Simulation summary

Ba3Mn2As2Te2 (I4/mmm) was studied in PBEsol with ACBN0's U's, where its mean U of the most electronegative anion's p shell by ACBN0 equals 1.6 eV.

Cs₄MnFe₃O₈ (P4̄) was studied in PBEsol with ACBN0's U's, where its mean U of the most electronegative anion's p shell by ACBN0 equals 4.5 eV.